Task: estimate the ωB97X-D3(BJ) result for gaseous Ta(CH2SiMe3)Cl4⁻ (doublet, anion of: tetrachloro(trimethylsilylmethyl)tantalum).
Answer: lowest Hirshfeld spin population among the chlorine atoms 0.00 and most positive spin population of an individual chlorine atom from Hirshfeld analysis 0.07